Simulation summary

two-Si-coordinated N dangling bond with extra F near the interface of Si$_3$N$_4$ and the polar faces of Al$_{0.25}$Ga$_{0.75}$N, 1.8 Å into the amorphous Si3N4 from interface 2, the N face, (000-1), of Al0.25Ga0.75N against Si3N4; HISS (remark: one site in one model; one charge is only metastable; the glass itself may hold the carrier; a lower structure may be missing; the passivant doesn't stay bonded at the defect; the defect moves or rebonds away from this site; a nearby site is lower; a lower state of another sort isn't counted; the same calculation in HSE06 missed its lab check); (-1/-2) charge transition level above the VBM of Al$_{0.25}$Ga$_{0.75}$N -0.29 eV